First-principles data

At the r²SCAN level, F trapped at a vacancy of V in VN (vanadium nitride) [P-6m2, no. 187] (F next to 2 V and 4 N, including the vacancy's formation, F taken from HF with release of H2, removed V referred to the pure element) (remark: not checked against measurements) shows a solution energy without ZPE correction of 7.01 eV and a heat of solution with zero-point correction of 7.00 eV. At the r²SCAN level, tin replacing carbon in Ta2C (tantalum hemicarbide) [P-3m1, no. 164] (rich limits set by the pure elements or spontaneous vacancies, ignoring other compounds) (remark: not checked against measurements) shows a dissolution energy of Sn from bulk Sn (Ta-rich) of 7.41 eV and a dissolution energy of Sn from bulk Sn (C-rich) of 9.60 eV. According to RPBE on r2SCAN geometries, an added Ag atom in a-Ni60Nb40 (relaxed from the largest voids, mean over sites) (remark: not checked against measurements; a learned potential made the glass) has an insertion energy relative to bulk Ag of 1.36 eV. According to r²SCAN, manganese replacing tantalum in TaN (tantalum nitride) [P-62m, no. 189] (the lowest of the inequivalent sites) (remark: not checked against measurements; may not be converged with the cell's size) has a solution energy of Mn relative to bulk Mn and bulk Ta of 1.57 eV. At the PBEsol on r2SCAN geometries level, gold replacing nitrogen in Ta4N5 [I4/m, no. 87] (the lowest of the inequivalent sites, rich limits set by the pure elements or spontaneous vacancies, ignoring other compounds) (remark: not checked against measurements) shows a dissolution energy of Au from bulk Au (Ta-rich) of 2.84 eV and a dissolution energy of Au from bulk Au (N-rich) of 5.10 eV. At the PBEsol on r2SCAN geometries level, iridium replacing aluminum in RuAl (ruthenium aluminide) [Pm-3m, no. 221] (rich limits set by the pure elements or spontaneous vacancies, ignoring other compounds) (remark: not checked against measurements) shows a dissolution energy of Ir from bulk Ir (Ru-rich) of 0.88 eV and a dissolution energy of Ir from bulk Ir (Al-rich) of 2.14 eV. According to r²SCAN, interstitial osmium in NiSi (nickel monosilicide) [Pnma, no. 62] (remark: not checked against measurements; it pushes an atom of Ni off its site) has a heat of solution of Os from bulk osmium of 1.08 eV. According to RPBE on r2SCAN geometries, calcium replacing titanium in TiN (titanium nitride) [Fm-3m, no. 225] (remark: not checked against measurements) has a solution energy of Ca relative to bulk Ca and bulk Ti of 2.25 eV. At the RPBE on r2SCAN geometries level, lithium replacing silicon in Ni3Si (trinickel silicide) [Pm-3m, no. 221] (remark: not checked against measurements) shows a solution energy of Li relative to bulk Li and bulk Si of 1.80 eV. At the optB86b-vdW on r2SCAN geometries level, osmium replacing aluminum in AuAl2 (purple plague) [Fm-3m, no. 225] (rich limits set by the pure elements or spontaneous vacancies, ignoring other compounds) (remark: not checked against measurements) shows a dissolution energy of Os from bulk Os (Au-rich) of 2.35 eV and a dissolution energy of Os from bulk Os (Al-rich) of 3.01 eV. At the optB86b-vdW on r2SCAN geometries level, interstitial antimony in Nb2N (diniobium nitride) [P-31m, no. 162] (remark: not checked against measurements; a lower, disordered structure isn't counted; it pushes an atom of N off its site) shows a heat of solution of Sb from bulk antimony of 7.94 eV. At the PBEsol on r2SCAN geometries level, chromium replacing titanium in TiSi2 (titanium disilicide) [Cmcm, no. 63] (remark: not checked against measurements) shows a solution energy of Cr relative to bulk Cr and bulk Ti of 2.03 eV. According to PBEsol on r2SCAN geometries, an added Mo atom in a-MgSiO3 (charge +2, Fermi level at mid-gap, mean over cells' lowest sites) (remark: not checked against measurements; a learned potential made the glass; the glass settled further in some cells) has an insertion energy relative to bulk Mo of 3.89 eV and an incorporation energy relative to an isolated Mo atom of -3.23 eV. At the PBEsol on r2SCAN geometries level, interstitial rhenium in Ti2CN [I41/amd, no. 141] (an ordered alloy) (remark: not checked against measurements) shows a heat of solution of Re from bulk rhenium of 10.02 eV. According to r²SCAN, an extra Hf atom in amorphous Ti42Si8N50 (relaxed from the largest voids, mean over sites) (remark: not checked against measurements; a learned potential made the glass; the glass settled further at some sites) has an insertion energy relative to bulk Hf of -1.42 eV. According to r2SCAN on r2SCAN+rVV10 geometries, one Ne atom in amorphous TiSi2O6 (at one cell's lowest site, centred 3.12 Å from the nearest atom of the undisturbed glass, closest contact Ne to O 3.12 Å) (remark: not checked against measurements; a learned potential made the glass) has a solution energy E_sol (gas-phase reference, negative = bound) of -0.07 eV. At the RPBE on r2SCAN geometries level, titanium replacing molybdenum in Mo2C (dimolybdenum carbide) [Pbcn, no. 60] (remark: not checked against measurements) shows a solution energy of Ti relative to bulk Ti and bulk Mo of -1.30 eV. At the DD-PBE0 on r2SCAN geometries level, an added W atom in a-Si2N2O (charge +2, Fermi level at mid-gap, mean over cells' lowest sites) (remark: not checked against measurements; a learned potential made the glass; the guest binds to a flaw of the glass in some cells) shows an incorporation energy relative to an isolated W atom of -2.77 eV. At the optB86b-vdW on r2SCAN geometries level, rhodium replacing nitrogen in Ta2N (ditantalum nitride) [P-31m, no. 162] (the lowest of the inequivalent sites) (remark: not checked against measurements) shows a defect formation energy of dissolved Rh, chemical potentials set by bulk Rh and N2 of 6.94 eV. At the PBEsol on r2SCAN geometries level, an added Ni atom in a-HfAl2O5 (charge +3, Fermi level at mid-gap, mean over cells' lowest sites) (remark: not checked against measurements; a learned potential made the glass; the glass settled further in some cells) shows an insertion energy relative to bulk Ni of 3.37 eV and an incorporation energy relative to an isolated Ni atom of -2.09 eV. According to RPBE on r2SCAN geometries, chromium replacing aluminum in NiAl (nickel monoaluminide) [Pm-3m, no. 221] (rich limits set by the pure elements or spontaneous vacancies, ignoring other compounds) (remark: not checked against measurements) has a dissolution energy of Cr from bulk Cr (Ni-rich) of 0.34 eV and a dissolution energy of Cr from bulk Cr (Al-rich) of 1.38 eV. At the r²SCAN level, S trapped at a vacancy of Ru in Ru2Al3 [I4/mmm, no. 139] (S next to 4 Ru and 5 Al, one Al atom moved from its own site to a site of Ru, including the vacancy's formation, S taken from H2S with release of H2, removed Ru referred to the pure element) (remark: not checked against measurements) shows a solution energy without ZPE correction of 1.86 eV and a heat of solution with zero-point correction of 1.79 eV. At the r²SCAN level, an added Ir atom in a-La2O3 (charge 0, mean over cells' lowest sites) (remark: not checked against measurements; a learned potential made the glass; charge or spin leaves the guest in some cells; the glass settled further in some cells) shows an insertion energy relative to bulk Ir of 2.13 eV and an incorporation energy relative to an isolated Ir atom of -4.98 eV. According to optB86b-vdW on r2SCAN geometries, sodium at a substitutional site in Hf (hafnium) [P63/mmc, no. 194] (remark: not checked against measurements) has a heat of solution of Na from bulk sodium of 1.82 eV. At the RPBE on r2SCAN geometries level, an added Be atom in a-Ru50Ti50 (relaxed from the largest voids, mean over sites) (remark: not checked against measurements; a learned potential made the glass; the glass settled further at some sites) shows an insertion energy relative to bulk Be of -0.08 eV and a solution energy at the easiest hop's saddle against bulk Be of 0.68 eV. At the PBEsol on r2SCAN geometries level, platinum replacing molybdenum in MoP (molybdenum phosphide) [P-6m2, no. 187] (remark: not checked against measurements) shows a solution energy of Pt relative to bulk Pt and bulk Mo of 2.15 eV. At the optB86b-vdW on r2SCAN geometries level, osmium replacing aluminum in Mo3Al [Pm-3n, no. 223] (rich limits set by the pure elements or spontaneous vacancies, ignoring other compounds) (remark: not checked against measurements) shows a dissolution energy of Os from bulk Os (Mo-rich) of 0.59 eV and a dissolution energy of Os from bulk Os (Al-rich) of 1.50 eV. At the r²SCAN level, ruthenium at a substitutional site in Ag (silver) [Fm-3m, no. 225] (remark: not checked against measurements) shows a heat of solution of Ru from bulk ruthenium of 1.90 eV. According to PBEsol on r2SCAN geometries, beryllium at a substitutional site in Zr (zirconium) [P63/mmc, no. 194] (remark: not checked against measurements) has a heat of solution of Be from bulk beryllium of 0.69 eV. At the optB86b-vdW on r2SCAN geometries level, indium replacing niobium in NbAl3 (niobium trialuminide) [I4/mmm, no. 139] (remark: not checked against measurements) shows a solution energy of In relative to bulk In and bulk Nb of 4.00 eV. At the DD-PBE0 on r2SCAN geometries level, an extra Co atom in amorphous sp²-bonded BN (charge +2, Fermi level at mid-gap, mean over cells' lowest sites) (remark: not checked against measurements; the glass is a bond-switching model; the glass settled further in some cells) shows an incorporation energy relative to an isolated Co atom of -2.28 eV. At the r²SCAN level, nickel interstitial in amorphous SiOCN with 11% hydrogen (charge 0, mean over cells' lowest sites) (remark: not checked against measurements; the glass is a bond-switching model) shows an insertion energy relative to bulk Ni of 1.28 eV and an incorporation energy relative to an isolated Ni atom of -3.31 eV.